Simulation summary

Al6Sc2Y (P6/mmm, no. 191), (10-10) surface, 6.7 Å thick / DFT-LDA (remark: doubtful: it includes the strain energy of another functional's geometry) / surface energy: 1.52 J/m²
H2Hf2Pd (I4/mmm, no. 139), (1 0 1) surface, 12.2 Å thick / r2SCAN+SOC (remark: doubtful: it includes the strain energy of another functional's geometry) / surface energy: 1.98 J/m²
Nb5Ru3 (P4/mmm), (110) surface, 9.0 Å film / PET-OMAD-S (machine-learned potential) / surface energy: 2.23 J/m²
AgCu5Zn4 (P4/mmm, no. 123), (1 1 0) surface, 8.3 Å thick / GGA-PBEsol (remark: doubtful: the cells may differ in a second way, such as a distortion that only some of them made, so their differences needn't come from the stated change) / surface energy: 1.32 J/m²
SrPd2Ge2 (I4/mmm), (100) surface, 8.7 Å film / DFT-LDA (remark: doubtful: it includes the strain energy of another functional's geometry) / surface energy: 1.12 J/m²
Hf3IrMn2 (P4/mmm, no. 123), (1 0 1) surface, 12.0 Å thick / PET-OMat-S (machine-learned potential) / surface energy: 2.17 J/m²
Bi3S3Se (P21/m, no. 11), (0 1 0) surface, 5.7 Å thick / rev-vdW-DF2 (remark: doubtful: it includes the strain energy of another functional's geometry) / surface energy: 0.47 J/m²
Ti6CO2 (Pnnm), (001) surface, 17.8 Å film / GGA-PBEsol / surface energy: 2.12 J/m²
BaZnO2 (Pna21), (100) surface, 6.3 Å film / r2SCAN meta-GGA / surface energy: 0.53 J/m²
Ruddlesden-Popper strontium orthotitanate, (1 0 0) surface, 9.7 Å thick / MS-B86bl (remark: doubtful: it includes the strain energy of another functional's geometry) / surface energy: 0.93 J/m²
BMn2Rh6 (Fm-3m, no. 225), (1 1 1) surface, 13.4 Å thick / GGA-PBEsol / surface energy: 2.38 J/m²
dinickel boride (Ni2B) (Fm-3m, no. 225), (1 1 0) surface, 8.5 Å thick / vdW-DF2 (remark: doubtful: it includes the strain energy of another functional's geometry) / surface energy: 1.65 J/m²
Cd4MgO5 (I4/mmm, no. 139), (1 1 0) surface, 9.3 Å thick / HSE06 hybrid DFT / surface energy: 0.56 J/m²
CoGeMn (P63/mmc, no. 194), (10-10) surface, 7.0 Å thick / HSE06 hybrid DFT (remark: doubtful: it includes the strain energy of another functional's geometry) / surface energy: 1.45 J/m²
Al3Mo5 (I4/mcm, no. 140), (0 0 1) surface, 6.6 Å thick / HSE06 hybrid DFT (remark: doubtful: it includes the strain energy of another functional's geometry) / surface energy: 2.47 J/m²
Nb3PdS6 (R-3, no. 148), (11-20) surface, 5.8 Å thick / GGA-PBEsol / surface energy: 0.61 J/m²
PdCu4 (C2/m), (010) surface, 5.5 Å film / r2SCAN+rVV10 / surface energy: 2.03 J/m²
CuNiZr2 (P21/m, no. 11), (0 1 0) surface, 8.3 Å thick / HSE06 hybrid DFT (remark: doubtful: it includes the strain energy of another functional's geometry) / surface energy: 1.93 J/m²
MgAg2GeTe4 (I-42m), (100) surface, 12.7 Å film / HSE06 hybrid DFT / surface energy: 0.39 J/m²
Ag3AuSe2 (R32), (10-10) surface, 4.2 Å film / MS-B86bl (remark: doubtful: it includes the strain energy of another functional's geometry) / surface energy: 0.05 J/m²
dysprosium vanadate (DyVO4) (I41/a, no. 88), (0 0 1) surface, 8.3 Å thick / GGA-PBEsol / surface energy: 0.70 J/m²
NaF3 (R-3m), (11-20) surface, 5.6 Å film / vdW-DF2 / surface energy: 0.32 J/m²
C4Ti3W (I4/mmm, no. 139), (1 0 0) surface, 4.3 Å thick / HSE06 hybrid DFT (remark: doubtful: it includes the strain energy of another functional's geometry) / surface energy: 1.87 J/m²
Rh2PdSn (I4/mmm), (100) surface, 4.1 Å film / mBEEF (remark: doubtful: it includes the strain energy of another functional's geometry) / surface energy: 1.64 J/m²